| formula | space group | theory | remark | alloy formation enthalpy from the C2/m parent compounds YScAg4 and YScHg4 [meV atom⁻¹] |
|---|---|---|---|---|
| Ag3 Hg5 Sc2 Y2 | No. 1 | DFT (PBEsol) | doubtful: the cell and its end members may not have kept one structure | 3.261 |